Computed values

Within DFT (r2SCAN), substitutional Pd on the Rh site in tetragonal ytterbium rhodium silicide (YbRh₂Si₂) in No. 139 (1 in 10) is found to have a lattice parameter along the a axis of 4.038 Å, a ⟨d⟩ from the doped site to its 4 NNs of 2.434 Å and a relative change in volume per atom of 0.276 %.
a tetragonal CoPtCu(110) slab in No. 99 (7.6 Å film) was studied in DFT (r2SCAN), where its magnetic moment equals 0.71 μB/atom.
Within DFT (PBEsol), a tetragonal Ta₅Mo₄Pt(101) slab in No. 123 (12.6 Å film) (remark: doubtful: the cells may differ in a second way, such as a distortion that only some of them made, so their differences needn't come from the stated change) is found to have a vacuum work function of 3.91 eV.
Within hybrid DFT (HSE06), a (100)-oriented film of ordered Mn₂Ga₀.₅Al₀.₅ (about 8 Å thick ({110} on the underlying tetragonal axes), with Si for the outermost Al) (remark: doubtful) is found to have a vacuum work function of 4.34 eV.